Calculated properties

NaCl-type YBi | AM05 | density of states within about 0.2 eV of the Fermi level 0.153 states/eV per atom | mean Fermi velocity 7.530 10⁵ m/s | shear modulus (Hill average) 34.03 GPa | Young's modulus (Hill average) 86.13 GPa | elastic constant C11 149.8 GPa | elastic constant C12 16.89 GPa